First-principles data

diamond-cubic C, migration of the vanadium interstitial, neutral charge state, unpaired electrons: 1; RPA+ on r2SCAN's orbitals; three-dimensional diffusion barrier: 2.05 eV
zinc-blende BN, migration of the bromine interstitial, 1- charge state; DFT-HSE06 (remark: this method missed its lab check); three-dimensional diffusion barrier: 4.21 eV
SiO2, Na migration by the interstitial mechanism, α-quartz, charge +1; RPA+ on HSE06's orbitals (remark: this method missed its lab check); migration energy barrier in the [0 0 1] direction: 0.12 eV
ZnSe, Si migration by the interstitial mechanism, zinc-blende, charge 0; RPA+ on r2SCAN's orbitals (remark: r2SCAN's gap at that k-point is only 0.35 eV in one structure, and the RPA is unsure at small gaps; this method missed its lab check); three-dimensional diffusion barrier: 0.64 eV
3C-SiC, migration of the silver interstitial, 1+ charge state; RPA+ on r2SCAN's orbitals (remark: this method missed its lab check); three-dimensional diffusion barrier: 1.17 eV
orthorhombic Si2N2O [Cmc21, No. 36], migration of the argon interstitial, neutral charge state; DFT-HSE06; energy barrier for migration along [0 0 1]: 0.78 eV
hexagonal La2O3, migration of the Sn_{La}–Vac_{La} pair, 2- charge state; RPA+ on HSE06's orbitals (remark: this method missed its lab check); E_mig (within the (0 0 1) plane): 1.84 eV
zinc-blende InP [F-43m, No. 216], migration of the beryllium interstitial, 2+ charge state; DFT-HSE06; three-dimensional migration energy: 1.08 eV
wurtzite AlN [P63mc, No. 186], migration of the Ge_{Al}–Vac_{Al} pair, 2- charge state; DFT-r2SCAN; E_mig within the (0 0 1) plane: 2.49 eV; energy of the highest-lying transition state in which the impurity atom moves: 2.49 eV; Em (3D, upper bound): 3.01 eV
β-Ga2O3, migration of the chromium interstitial, 3+ charge state, unpaired electrons: 3; DFT-r2SCAN (remark: In r2SCAN a form with the displaced host atom further from the guest, or the host further rearranged, lies up to 0.3 eV below the lowest compact form; By the program's test, r2SCAN's top is a crossing of two electronic states, and not a smooth saddle; this method missed its lab check); migration energy barrier in the [0 0 1] direction: 1.43 eV
ordered In0.875Al0.125P [F-43m, No. 216], migration of the aluminum interstitial, ion charge: 3, path: the easiest; r2SCAN+rVV10 on a learned potential's paths; diffusion barrier: 1.49 eV
zinc-blende AlAs, migration of the zinc interstitial, neutral charge state; CCSD(T) embedded in RPA+ (remark: In earlier runs, with structures that HSE06 relaxed itself, its barrier was 0.97 eV, so r2SCAN's may not suit this or the later methods; The region's orbitals weren't clearly set apart from the rest in both structures, so the two regions may not be alike); three-dimensional diffusion barrier: 0.98 eV
bulk 2H-WSe2, migration of the nickel interstitial, neutral charge state; DFT-r2SCAN (remark: this method missed its lab check); E_mig (within the (0 0 1) plane): 1.21 eV
tetragonal ZrO2 [P42/nmc, No. 137], migration of the lithium interstitial, 1+ charge state; DFT-r2SCAN (remark: The r2SCAN search in the smaller supercell gave a path whose top lies 1.9 eV above this path's highest saddle in that same cell; r2SCAN's barrier changed by +1.64 eV from the smaller supercell to the larger, so it may not be converged in the cell's size; With this defect the whole of the smaller supercell can distort from the tetragonal structure, and fall in r2SCAN by 0.6 eV); three-dimensional migration energy: 2.11 eV
HfO2, C migration by the vacancy mechanism, monoclinic, on O's site, paired with a vacancy of O, charge 0; DFT-HSE06 (remark: this method missed its lab check); migration energy barrier in the [0 1 0] direction: 2.76 eV
rutile SnO2, migration of the copper interstitial, 2+ charge state, unpaired electrons: 1; DFT-r2SCAN (remark: this method missed its lab check); migration energy barrier in the [0 0 1] direction: 0.32 eV
Cu2MgSiSe4 [Pmn21], Cu migration by the interstitial mechanism, charge: 1, path: the easiest; r2SCAN on a learned potential's paths; diffusion barrier: 0.22 eV
rutile TiO2, migration of the La_{Ti}–Vac_{Ti} pair, 5- charge state; RPA+ on r2SCAN's orbitals (remark: The guest and the vacancy have formal charges of one sign, so they may repel, and be kept together only by the definition; this method missed its lab check); three-dimensional diffusion barrier: 2.22 eV
CdTe [F-43m], O migration by the interstitial mechanism, zinc-blende, charge -2; DFT-HSE06 (remark: The lowest form's or the saddle's largest moves, in the smaller cell and then in HSE06, add up to over 0.8 Å, so HSE06's value is less sure); three-dimensional migration energy: 1.57 eV
rhombohedral YOF, fluorine vacancy hopping, 1+ charge state; RPA+ on r2SCAN's orbitals (remark: not checked against measurements); migration energy for a nearest-neighbour jump of 2.58 Å: 0.13 eV
β-Si3N4 [P63/m, No. 176], migration of the arsenic interstitial, 1+ charge state; DFT-r2SCAN; energy barrier for migration along [0 0 1]: 0.01 eV
Y2O3 [Ia-3], Co migration by the interstitial mechanism, bixbyite, charge +1, unpaired electrons: 2; DFT-r2SCAN; three-dimensional migration energy: 1.05 eV
ZnTe [F-43m], In migration by the interstitial mechanism, zinc-blende, charge +3; DFT-HSE06 (remark: In r2SCAN a form with the displaced host atom further from the guest, or the host further rearranged, lies up to 0.9 eV below the lowest compact form); three-dimensional migration energy: 0.64 eV
fluorite-type CaF2 [Fm-3m, No. 225], migration of the Na_{Ca}–Vac_{Ca} pair, 3- charge state; DFT-r2SCAN (remark: The guest and the vacancy have formal charges of one sign, so they may repel, and be kept together only by the definition); three-dimensional migration energy: 1.95 eV; energy of the highest-lying transition state in which the impurity atom moves: 1.44 eV
Y3PO3 [C2/m, No. 12], yttrium vacancy hopping, ion charge: 3, path: the easiest; r2SCAN on a learned potential's paths; diffusion barrier: 1.47 eV
bixbyite In2O3, migration of the lithium interstitial, 1+ charge state; RPA+ on HSE06's orbitals (remark: this method missed its lab check); three-dimensional diffusion barrier: 0.46 eV
Ni2HfSb [P63/mmc, No. 194], migration of the nickel interstitial, path: the easiest; r2SCAN on a learned potential's paths; diffusion barrier: 2.33 eV
TaCoP [Pnma, No. 62], migration of the cobalt interstitial, path: the easiest; r2SCAN on a learned potential's paths; diffusion barrier: 1.31 eV
rock-salt RbCl, rubidium vacancy hopping, 1- charge state; RPA+ on HSE06's orbitals; migration energy for a nearest-neighbour jump of 4.68 Å: 0.69 eV
Zr2Au [I4/mmm, No. 139], zirconium vacancy hopping, path: the easiest; r2SCAN on a learned potential's paths; diffusion barrier: 0.72 eV
BaTa(PO4)2 [C2/m, No. 12], barium vacancy hopping, ion charge: 2, path: the easiest; HSE06 on a learned potential's paths; diffusion barrier: 1.73 eV
zinc-blende GaSb, migration of the chlorine interstitial, 1- charge state; DFT-HSE06 (remark: not checked against measurements); three-dimensional diffusion barrier: 1.09 eV